Computed values

We ran PBE on Y2SiO5 (yttrium oxyorthosilicate) in Cmcm, #63 and found that its density ρ is 4.381 g cm⁻³, its average nearest-neighbor distance is 1.916 angstrom, its a-axis length is 4.005 angstrom, its b is 10.78 angstrom, its unit-cell parameter c is 10.04 angstrom and its mean distance between the silicon site and the 2 closest atoms is 1.738 angstrom. As measured, Y2SiO5 (C2/c) has a density of 4490 kg/m³ (I2/a setting).
We ran PBEsol on zincblende lithium iodide and found that its density ρ is 3.501 g cm⁻³, its average nearest-neighbor distance is 2.742 angstrom, its a-axis length is 6.332 angstrom and its mean distance between the lithium site and the 4 closest atoms is 2.742 angstrom. As measured, LiI (Fm-3m) has a density of 4.08 g/cm³ (298 K, Eu-activated).
We ran PBE on L12 Pt3Zn and found that its density ρ is 17.82 g cm⁻³, its average nearest-neighbor distance is 2.778 angstrom, its a-axis length is 3.928 angstrom and its mean distance between the zinc site and the 12 closest atoms is 2.778 angstrom. Experiment gives Pt3Zn (Pm-3m) a = 3.893 Å (L1_2, below about 800 C).
We ran PBE on Ti2PbCaO5Te in Amm2, #38 and found that its density ρ is 5.190 g cm⁻³, its average nearest-neighbor distance is 2.057 angstrom, its a-axis length is 3.615 angstrom, its b is 9.462 angstrom, its unit-cell parameter c is 10.30 angstrom and its mean distance between the tellurium site and the 2 closest atoms is 2.891 angstrom.
When SnF2 in P41212 (started as P212121) is calculated with PBE, the density ρ is 4.470 g cm⁻³ and the a-axis length is 5.246 angstrom. Experimentally, SnF2 (monoclinic, C2/c) has a density of 4.8749 g/cm³ (single crystal, 293 K, buoyancy).
When B2 TiPt in Pm-3m, #221 is calculated with PBEsol, the density ρ is 13.05 g cm⁻³, the average nearest-neighbor distance is 2.718 angstrom, the a-axis length is 3.139 angstrom and the mean distance between the platinum site and the 8 closest atoms is 2.718 angstrom. In the lab, it shows a = 3.192 Å (B2).
We ran PBEsol on B2 CoFe in Pm-3m and found that its density ρ is 8.657 g cm⁻³, its average nearest-neighbor distance is 2.427 angstrom, its a-axis length is 2.803 angstrom and its min. NN distance for Co is 2.427 angstrom. Measurements on CoFe (Pm-3m) find a density of 8.23 g/cm³ (wairauite, calculated from X-ray cell) and a = 2.855 Å (CsCl type (B2)).
We ran PBE+D3(BJ) on BiSbS3 in Cm, #8 and found that its density ρ is 5.856 g cm⁻³, its average nearest-neighbor distance is 2.570 angstrom, its a-axis length is 14.24 angstrom, its b is 3.848 angstrom, its unit-cell parameter c is 8.863 angstrom and its conventional-cell β is 94.15 degrees.
We ran r2SCAN on tetragonal perovskite strontium hafnium oxide and found that its density ρ is 7.678 g cm⁻³, its average nearest-neighbor distance is 2.178 angstrom, its a-axis length is 5.733 angstrom, its unit-cell parameter c is 8.267 angstrom and its mean distance between the hafnium site and the 6 closest atoms is 2.068 angstrom. As measured, SrHfO3 (perovskite) has a density of 7.74 g/cm³ (from unit-cell volume).
When rocksalt argentous fluoride is calculated with r2SCAN, the density ρ is 7.078 g cm⁻³, the average nearest-neighbor distance is 2.460 angstrom, the a-axis length is 4.919 angstrom and the mean distance between the silver site and the 6 closest atoms is 2.460 angstrom. Experimentally, AgF (Fm-3m) has a density of 7.076 g/cm³ (293 K) and a = 4.92 Å (cF8).
We ran PBE on Bi2PbTe4 in I-4m2, #119 and found that its density ρ is 7.236 g cm⁻³, its average nearest-neighbor distance is 3.144 angstrom, its a-axis length is 6.386 angstrom, its unit-cell parameter c is 12.78 angstrom and its mean distance between the lead site and the 6 closest atoms is 3.219 angstrom. As measured, Bi2PbTe4 (trigonal, R-3m) has a density of 7.93 g/cm³ (X-ray density).
We ran PBE on In3ScO6 in R32, #155 (R32 atomic arrangement with 50% mixed pairs) and found that its density ρ is 6.218 g cm⁻³, its average nearest-neighbor distance is 2.137 angstrom, its a-axis length is 5.525 angstrom and its unit-cell parameter c is 29.43 angstrom.
When HfSnTe4 in P-3m1 is calculated with PBE+D3(BJ), the density ρ is 7.418 g cm⁻³, the average nearest-neighbor distance is 2.912 angstrom, the a-axis length is 3.994 angstrom, the unit-cell parameter c is 13.08 angstrom and the mean distance between the tellurium site and the 3 closest atoms is 2.912 angstrom.
We ran PBEsol on Li4ZrO4 (lithium orthozirconate) in Cmcm, #63 and found that its density ρ is 3.189 g cm⁻³, its average nearest-neighbor distance is 1.950 angstrom, its a-axis length is 8.166 angstrom, its b is 7.315 angstrom, its unit-cell parameter c is 6.381 angstrom and its mean distance between the zirconium site and the 4 closest atoms is 1.976 angstrom. Experiment gives Li4ZrO4 (monoclinic, Cc) a density of 3.86 g/cm³.
We ran rev-vdW-DF2 on ScBN2 in Cm, #8 (at a pressure of 12 GPa) and found that its density ρ is 3.817 g cm⁻³, its average nearest-neighbor distance is 1.672 angstrom and its average first-shell bond length around the Sc site is 2.158 angstrom.
We ran PBEsol on ZrSi2CGe2 in P3m1, #156 and found that its density ρ is 5.168 g cm⁻³, its average nearest-neighbor distance is 2.209 angstrom, its a-axis length is 3.143 angstrom, its unit-cell parameter c is 11.45 angstrom and its mean distance between the zirconium site and the 10 closest atoms is 3.006 angstrom.
We ran PBE on Ca2AgInO4 in P4/mmm and found that its density ρ is 4.356 g cm⁻³, its average nearest-neighbor distance is 2.176 angstrom, its a-axis length is 4.052 angstrom, its unit-cell parameter c is 8.518 angstrom and its mean distance between the calcium site and the 8 closest atoms is 2.774 angstrom.
When SnO2 (tin(IV) oxide) in P3_221, #154 is calculated with PBE, the density ρ is 4.519 g cm⁻³, the average nearest-neighbor distance is 1.968 angstrom, the a-axis length is 5.482 angstrom, the unit-cell parameter c is 6.383 angstrom and the mean distance between the tin site and the 4 closest atoms is 1.972 angstrom. Measurements on SnO2 (cassiterite, P42/mnm) find a density of 6.99 g/cm³ (gem-quality mineral).
We ran r2SCAN on B2 PdBe in Pm-3m and found that its density ρ is 8.585 g cm⁻³, its average nearest-neighbor distance is 2.439 angstrom, its a-axis length is 2.816 angstrom and its mean distance between the beryllium site and the 8 closest atoms is 2.439 angstrom. In the lab, it shows a density of 8.54 g/cm³ (X-ray density) and a = 2.81 Å (CsCl type).
When Al3Ga2As5 in R3m, #160 is calculated with LDA, the density ρ is 4.424 g cm⁻³, the average nearest-neighbor distance is 2.436 angstrom, the a-axis length is 3.983 angstrom, the unit-cell parameter c is 48.77 angstrom and the mean distance between the arsenic site and the 4 closest atoms is 2.439 angstrom.
We ran r2SCAN on CsCl-type CuZr (+0.75% isotropic strain within the (001) plane) and found that its density ρ is 7.439 g cm⁻³, its average nearest-neighbor distance is 2.821 angstrom, its shortest Zr–neighbor distance in the first coordination shell is 2.821 angstrom, its maximum first-shell bond length around zirconium is 2.821 angstrom and its lattice strain perpendicular to the (001) planes is -1.291 %. Experimentally, unstrained CuZr (amorphous, metallic glass) has a density of 7.33 g/cm³.
When Cr3Nb2WN6 in Cmmm is calculated with PBEsol, the density ρ is 8.828 g cm⁻³, the average nearest-neighbor distance is 2.103 angstrom, the a-axis length is 4.264 angstrom, the b is 12.79 angstrom, the unit-cell parameter c is 4.205 angstrom and the mean distance between the chromium site and the 6 closest atoms is 2.122 angstrom.
We ran PBE+D3(BJ) on NbTiS4 in P3m1, #156 and found that its density ρ is 4.023 g cm⁻³, its average nearest-neighbor distance is 2.437 angstrom, its a-axis length is 3.337 angstrom, its unit-cell parameter c is 11.52 angstrom and its mean distance between the niobium site and the 6 closest atoms is 2.469 angstrom.
We ran PBE+D3(BJ) on MnCdAsCl in P-6m2, #187 and found that its density ρ is 4.691 g cm⁻³, its average nearest-neighbor distance is 2.622 angstrom, its a-axis length is 4.542 angstrom, its unit-cell parameter c is 5.502 angstrom and its average first-shell bond length around the Mn site is 2.622 angstrom.